compound  case  method  unit-cell parameter a [Å]  average of the 6 shortest interatomic distances from the doping site [Å]  volume change per atom [%]
double perovskite Ba2CoWO6  Cu_Co, 1-in-4 replacement  DFT (PBEsol)  8.035  2.101  0.543